PBEsol predicts that a neutral Rh-on-Hf antisite in HfRh2Co (P4/mmm) (32-atom cell) (remark: doubtful: it relaxed to a cell whose proportions differ from the given one's by over 8%) has a density of states N(E) averaged over approximately E_F ± 0.4 eV of 1.163 states/eV per atom, a total magnetization of the cell of 0.053 μB and a largest atomic spin magnetic moment of 0.499 μB. r2SCAN+D3(BJ)-ATM predicts that a neutral Pt-on-Rh antisite in CdPtRh2O6 (Cmmm) (30-atom cell) has a density of states N(E) averaged over approximately E_F ± 0.4 eV of 0.540 states/eV per atom. LDA gives Mg3Zn3B2N6 (I4mm) a density of states N(E) averaged over approximately E_F ± 0.4 eV of 0.121 states/eV per atom. r2SCAN+SOC gives neutral hydrogen at an interstitial site (H_i) in Zr4NbN5 (R-3m) (30-atom supercell) a density of states N(E) averaged over approximately E_F ± 0.4 eV of 0.314 states/eV per atom. PBEsol gives Co8Al3B (P422) a density of states N(E) averaged over approximately E_F ± 0.4 eV of 1.142 states/eV per atom, a spin polarization near the Fermi level of -56.70 %, a largest atomic spin magnetic moment of 1.082 μB and a ΔH_mix relative to Co2B (I4/mcm) and Co2Al (I4/mcm) of 40.45 meV atom⁻¹. rev-vdW-DF2 predicts that a lead dopant on an aluminum site (Pb_Al) (10-fold site) in Hf2TiRh2NiAl3 (Amm2) (substitution level 1/9) has a density of states N(E) averaged over approximately E_F ± 0.4 eV of 0.497 states/eV per atom. PBEsol predicts that a neutral palladium vacancy (V_Pd) in TaPd (P4/mmm) (32-atom supercell) has a density of states N(E) averaged over approximately E_F ± 0.4 eV of 0.736 states/eV per atom. r2SCAN predicts that a neutral germanium vacancy (V_Ge) in Ti5GeSi2 (Ama2) (32-atom supercell) has a density of states N(E) averaged over approximately E_F ± 0.4 eV of 0.757 states/eV per atom.